a-HfO2 (6.7 OH/nm²), N atom (bonded to 2 C and Al) of intact adsorbed Al(NMe2)3, areal coverage of 0.84 per square nanometer | r²SCAN ΔSCF on r²SCAN+rVV10 geometries (remark: not checked against measurements; one small patch, and a learned potential made the glass; at best metastable, as a reacted form is lower) | N 1s CLS (reference: N bonded to 2 C and Al in gas-phase Al(N(CH3)2)3): -1.02 eV | initial-state part of the N 1s shift (relative to N bonded to 2 C and Al in gaseous Al(NMe2)3): -0.33 eV | final-state (screening) part of the N 1s shift (relative to N bonded to 2 C and Al in gaseous Al(NMe2)3): -0.69 eV
amorphous gallium-zinc oxide (1:2 Ga:Zn), Zn atom (with a share of the trapped electrons; neighbours O at 1.98, 2.01 and 2.09 Å; nearest metal Ga at 2.46 Å; 1.54 Å from the defect) at an O vacancy (charge 0; the missing O was bonded to 1 Ga and 2 Zn; nearest metals Ga at 1.5 Å, Zn at 1.5 Å, Zn at 1.9 Å, Ga at 3.0 Å and Zn at 3.3 Å) | HSE06 on r²SCAN geometries (remark: such values missed their lab check; a learned potential made the glass) | ⁶⁷Zn quadrupole coupling C_Q (eQV_zz/h): 21.3 MHz | asymmetry parameter of the nuclear quadrupole interaction: 0.59
c-silicon, indium-oxygen pair (In(Si)–O(i)), net magnetization 0 μB (q = +1), 1 μB (q = 0) | DD-r²SCAN | mass-weighted lattice relaxation ΔQ between the +1 and 0 charge states: 3.01 amu^½ Å | largest single-atom relaxation between charge states +1 and 0: 0.24 Å
fluorinated anatase TiO2(101) at 10.3 F/nm², reaction Ti* + 4 F* + 4 HI(g) → Ti vacancy + TiI4(g) + 4 HF(g) at a top Ti atom (originally bonded to 4 O and 2 F), cell area 1.16 nm² | ωB97M-V//r²SCAN+rVV10 (remark: r2SCAN+rVV10 missed its lab check on which materials etch) | net reaction energy per atom removed: 5.06 eV